DFT results

Q: What does r²SCAN-D4//ωB97X-D3(BJ) give for the reactant complex of the gas-phase silylation Sc(N(CH3)2)3 + Si2H6 → Sc(N(CH3)2)2(SiH3) + SiH3N(CH3)2 (singlet) (remark: not checked against measurements)?
A: The ΔH_298 with respect to the isolated reactants is -39.9 kJ/mol.

Task: estimate the PW6B95-D3(BJ)//ωB97X-D3(BJ) result for the reactant complex of the gas-phase protolysis Mo((CH3)3CN)2(N(CH3)2)2 + CH3OH → Mo((CH3)3CN)2(N(CH3)2)(CH3O) + HN(CH3)2 (singlet) (remark: not checked against measurements).
Answer: ΔH_298 with respect to the isolated reactants -25.8 kJ/mol

Task: estimate the PBE0-D3(BJ)//ωB97X-D3(BJ) result for an intermediate in the gas-phase protonolysis reaction Pt(CH2CHCH2)2 + HI → Pt(CH2CHCH2)I + CH3CHCH2 (singlet, whose only reacting bonds are the old Pt-C and the new Pt-I) (remark: not checked against measurements).
Answer: ΔH_298 with respect to the isolated reactants -32.0 kJ/mol

Q: What does r²SCAN-D4//ωB97X-D3(BJ) give for the Al(CH2)(CH3)Cl···NH3 product complex formed by gas-phase abstraction from Al(CH3)2Cl by NH2 (doublet) (remark: not checked against measurements)?
A: The ΔH_298 with respect to the isolated reactants is -147.1 kJ/mol.

Task: estimate the PBE0-D3(BJ)//ωB97X-D3(BJ) result for the product complex of the gas-phase ligand exchange Rh(acac)(cod) + SiH(CH3)3 → RhH(cod) + Si(CH3)3(OC(CH3)(CHC(CH3)(O))) (singlet; acac: acetylacetonate, cod: 1,5-cyclooctadiene) (remark: not checked against measurements).
Answer: ΔH_298 with respect to the isolated reactants 20.7 kJ/mol

Q: What does r²SCAN-D4//ωB97X-D3(BJ) give for the reactant complex (RC) for the ligand-exchange reaction Nb(CH3)2F3 + Al(CH3)3 → Nb(CH3)3F2 + Al(CH3)2F in the gas phase (singlet) (remark: not checked against measurements)?
A: The ΔH_298 with respect to the isolated reactants is -41.2 kJ/mol.

Q: What does PBE0-D3(BJ)//ωB97X-D3(BJ) give for the product complex of the gas-phase protolysis PtH3F3 + H2 → PtH4F2 + HF (triplet) (remark: not checked against measurements; a species has a lower, rearranged form; strong spin-orbit coupling is left out)?
A: The ΔH_298 with respect to the isolated reactants is -140.5 kJ/mol.

Q: What does ωB97M-V//ωB97X-D3(BJ) give for the reactant complex (RC) for the ligand-exchange reaction InH(CH3)2 + BH3 → InH2(CH3) + BH2CH3 in the gas phase (singlet) (remark: not checked against measurements)?
A: The ΔH_298 with respect to the isolated reactants is -139.0 kJ/mol.

Q: What does r²SCAN-D4//ωB97X-D3(BJ) give for the reactant complex of the gas-phase oxidative addition Cu(acac) + CH3CH2I → Cu(C2H5)(acac)I (singlet; acac: acetylacetonate) (remark: not checked against measurements)?
A: The ΔH_298 with respect to the isolated reactants is -109.7 kJ/mol.

Task: estimate the PBE0-D3(BJ)//ωB97X-D3(BJ) result for the reactant complex of the gas-phase abstraction Al(CH3CH(CH3)O)(CH3)2 + CF3 → Al(CH3CH(CH3)O)(CH2)(CH3) + CHF3 (doublet) (remark: not checked against measurements).
Answer: ΔH_298 with respect to the isolated reactants -15.6 kJ/mol

Q: What does PBE0-D3(BJ)//ωB97X-D3(BJ) give for an intermediate of the gas-phase ligand exchange MoO2F2 + Al(N(CH3)2)3 → MoO2(N(CH3)2)F + Al(N(CH3)2)2F (singlet, with both the old and the new bonds) (remark: not checked against measurements)?
A: The ΔH_298 with respect to the isolated reactants is -176.5 kJ/mol.

Q: What does PW6B95-D3(BJ)//ωB97X-D3(BJ) give for the reactant complex of the gas-phase abstraction Zn(CH3)2 + Cl → Zn(CH2)(CH3) + HCl (doublet) (remark: not checked against measurements)?
A: The ΔH_298 with respect to the isolated reactants is -168.6 kJ/mol.

Task: estimate the ωB97M-V//ωB97X-D3(BJ) result for an intermediate of the gas-phase ligand exchange Ir(hfac)(CO)2 + Si2H6 → IrH(CO)2 + CF3C(O)CHC(CF3)OSiH2SiH3 (singlet, whose only reacting bonds are the old Ir-O and the new Ir-H; hfac: hexafluoroacetylacetonate) (remark: not checked against measurements).
Answer: ΔH_298 with respect to the isolated reactants -54.1 kJ/mol

Task: estimate the ωB97M-V//ωB97X-D3(BJ) result for an intermediate of the gas-phase ligand exchange GaH(CH3)2 + AlH3 → GaH2(CH3) + AlH2(CH3) (singlet, with both the old and the new bonds) (remark: not checked against measurements).
Answer: ΔH_298 with respect to the isolated reactants -97.2 kJ/mol

Q: What does PW6B95-D3(BJ)//ωB97X-D3(BJ) give for the reactant complex of Sc(N(CH3)2)3 + CH3 → Sc(CH3NCH2)(N(CH3)2)2 + CH4 (gas-phase abstraction) (doublet) (remark: not checked against measurements)?
A: The ΔH_298 with respect to the isolated reactants is -80.4 kJ/mol.

Q: What does PBE0-D3(BJ)//ωB97X-D3(BJ) give for the reactant complex of the gas-phase oxidative addition Ru(tmm)(CO)2 + PH3 → RuH(PH2)(tmm)(CO)2 (singlet; tmm: trimethylenemethane) (remark: not checked against measurements)?
A: The ΔH_298 with respect to the isolated reactants is -173.4 kJ/mol.